Simulation summary

Crystal	Case	Functional	Remark	Barrier to permeation (highest point of the easiest path through the glass, relative to the free gas) [eV]	Barrier to diffusion (highest point of the easiest path through the glass, relative to the lowest site) [eV]
amorphous SiO2	one He atom, at one cell's bottleneck, in a ring of 9 Si and 9 O atoms, centred 2.63 Å from the nearest atom of the undisturbed glass, closest contact He to O 2.66 Å	rev-vdW-DF2 on r2SCAN+rVV10 geometries	not checked against measurements; a learned potential made the glass	0.01	0.06